Crystal & System & Functional & Remark & ΔE$_{rxn}$ per atom removed (overall reaction) [eV] \\
\hline
MgF$_{2}$ (110) surface & reaction Mg* + 2 F* + 2 CO(g) → Mg vacancy + MgF2(CO)2(g) at a top Mg atom (originally bonded to 5 F), 1.58 nm² cell & RPBE//r2SCAN+rVV10 & not checked against measurements & 3.77 \\
α-AlF$_{3}$(01$\bar{1}$2) plus one AlF$_{3}$ unit & reaction Al* + 3 F* + 2 SiCl4(g) → AlFCl2(g) + 2 SiFCl3(g) at the added Al atom (originally bonded to 5 F), 1.92 nm² cell & ωB97M-V//r2SCAN+rVV10 & r2SCAN+rVV10 missed its lab check on which materials etch & 2.70 \\